TiRh7 [Fm-3m] by optB86b-vdW => near-Fermi-level density of states (DOS, window half-width ≈ 0.2 eV) 0.891 states/eV per atom